compound & space group & theory & mean nearest-neighbor distance d$_{NN}$(In) [Å] \\
\hline
orthorhombic intermetallic Sr$_{2}$Ni$_{2}$InSn$_{5}$ & Amm2 & r2SCAN meta-GGA & 2.505 \\